Computed values

Compound; Symmetry; Case; Theory; Remark; Unstable SFE with out-of-plane relaxation only [mJ/m²]
GaSb; F-43m; slip by 1/2[1-10] on (111), in the shuffle set, under 3% tensile strain along the plane's normal, counting the work against that constant stress; HSE06 on r2SCAN geometries; "not checked against measurements; the cell has little or no gap"; 1058